First-principles data

compound	space group	method	remark	result
BaIr₂As₂ (0 0 1)	I4/mmm	r²SCAN+rVV10	-	electron work function 1.8 eV
Tb₂CdTe₄	Fd-3m	HSE	4f levels left out	calculated band gap 0.6 eV